Calculated properties

| compound | case | method | remark | result |
|---|---|---|---|---|
| Cl-loss channel forming SnClI⁻ in DEA to gaseous SnCl2I | - | r2SCAN-D4//ωB97X-D3(BJ) | not checked against measurements | thermodynamic threshold (T = 0 K) 0.34 eV |
| clean copper (100) surface | ordered monolayer of the carboxylic acid C12H24O2 (R-COOH → RCOO* + ½ H2, R = undecyl), 4.51 molecules per nm², 2 per cell | r2SCAN+rVV10 on rev-vdW-DF2 geometries | not checked against measurements | energy of reaction per attached molecule starting from the unfunctionalised substrate and the gas (negative if downhill) -2.04 eV; work function of the unfunctionalized surface 4.65 eV |
| ZB GaAs | ruthenium substitutional on gallium, net spin 1 μB at charge 0 and 2 μB at charge -1 | HISS | the spin is unsure; from an extrapolated curve; such barriers missed their lab check, and real ones can be far lower | classical activation energy for electron capture at charge 0, from the CC diagram 0.27 eV; height of the crossing point above the initial-state minimum in the configuration coordinate diagram, hole capture at q = -1 1.03 eV |
| Al(acac)Cl2* → AlCl2* + acac* on the Al/Co-terminated CoAl(110) surface | acac: acetylacetonate | RPBE//rev-vdW-DF2 | this method puts whole depositions too far uphill | reaction energy for separately adsorbed reactants and products 0.44 eV |